tetragonal Al₃PSb₂ [I4̄m2], +0.5% biaxial strain in the (110) plane; r2SCANh; calculated smallest direct gap: 1.603 eV